First-principles data

According to r2SCAN+rVV10, O₆Sb₂Ti in P3 has a m*_DOS,e of 3.18 m0, a smallest principal value of the conduction-band effective mass tensor of 0.99 m0, a vertical energy gap from the conduction band edge to the next band up of 0.84 eV, a hole density-of-states effective mass of 0.78 m0, a smallest principal effective mass of holes of 0.54 m0 and a maximum eigenvalue of the hole effective-mass tensor of 0.97 m0.
According to a calculation of effective masses (r2SCAN on HSE06's structure, without spin-orbit coupling), Ba₂HgO₆W in I4/m has a smallest principal effective mass of holes of 0.62 m0, a maximum eigenvalue of the hole effective-mass tensor of 3.36 m0, a VB1–VB2 splitting at the VBM of 0.08 eV, a minimum CB to CB+1 separation ΔE_min around the CBM of 0.93 eV, a closest approach in energy of the top valence band to the next lower band around the VBM of 0.02 eV and an abs(Ec↑ − Ec↓) of 0.00 eV.
According to r2SCAN, of the electrons alone, at long wavelengths, yavapaiite-type BaO₈P₂Zr has a n of 1.700 and a n_max − n_min of 0.029.
At the r2SCAN+rVV10, averaged at 300 K level, Br₂CaINa in P1̄ shows an average hole effective mass of 2.05 m0.
At the GW (G0W0@r2SCAN) level, In2Se2S in Cc (start: r²SCAN) shows a theoretical band gap of 2.20 eV.
According to r2SCAN, fully quasi-harmonic, Ba2H3Br in P-3m1 has an orientationally averaged coefficient of linear thermal expansion αL at 300 K from fully quasiharmonic r²SCAN calculations of 28.2 ×10⁻⁶ K⁻¹.
According to DFT-PBE, Cu₄SnZr in F4̄3m has a mass density of 8.42 g/cm^3, an E_compound − E_competing phases of 126 meV per atom, a cohesive energy per atom of 3.98 eV/atom and a density of states at the Fermi level of 1.09 per eV per atom.
At the DFT-r2SCAN level, Al₁₆Li₆Pt₇ in R3̄m shows a mass density of 7.50 g/cm^3, an E_compound − E_competing phases of 67 meV per atom, a cohesive energy per atom of 4.46 eV/atom and a density of states at the Fermi level of 0.18 per eV per atom.
According to DFT-r2SCAN, LaO₂TeY in Cmcm has a maximum eigenvalue of the hole effective-mass tensor of 2.80 m0, a VB1–VB2 splitting at the VBM of 0.89 eV, a minimum CB to CB+1 separation ΔE_min around the CBM of 0.23 eV, a closest approach in energy of the top valence band to the next lower band around the VBM of 0.00 eV, an abs(Ec↑ − Ec↓) of 0.00 eV and an absolute VBM offset between spin channels of 0.00 eV.
At the r2SCAN+rVV10 level, GeS₃Sc in R3̄ shows an ω_max(Γ) without LO-TO splitting of 385 cm-1, a position of the strongest Raman peak of 305 cm-1, a Raman scattering efficiency of the strongest peak above 50 cm⁻¹ of 3262.2 10⁻⁹ per cm and steradian, a Raman efficiency summed over all non-longitudinal modes above 50 cm⁻¹ of 8214.7 10⁻⁹ per cm and steradian and an integrated intensity of the strongest Raman peak relative to the total above 50 cm⁻¹ (LO modes excluded) of 40 %.
At the DFT-HSE06 level, KO₂Sb in Pbcm shows a theoretical band gap of 3.67 eV.
At the DFT-r2SCAN level, Mg₃N in P6₃/mmc shows a V/N of 16.9 Å³/atom.
According to r2SCAN+rVV10, Br₃RbSn in R3̄ has a heat of formation of -1.27 eV/atom.
At the DFT-PBEsol level, CsCl-type BeNi shows a heat of formation of -0.49 eV/atom.
According to DFT-r2SCAN, Ca₂LiN₂Ni in Pmmm has a r2SCAN plasma frequency of 3.32 eV, a r2SCAN resistivity of a square wire of width 8 nm at 300 K of 3.2 micro-ohm cm, a phonon contribution to the resistivity at 77 K (Ziman formula, r2SCAN meta-GGA) of 0.22 micro-ohm cm, a temperature coefficient of the phonon-limited resistivity at 300 K of 0.47 % per K, an electron transport lifetime τtr at 300 K (Drude model, r2SCAN) of 134.5 fs and a ratio of the largest to the smallest principal resistivity calculated with r2SCAN of 179.66.
At the r2SCAN, of the electrons alone, at long wavelengths level, C₄N₄PdZn in I4̄m2 shows a n of 1.665 and a n_max − n_min of 0.269.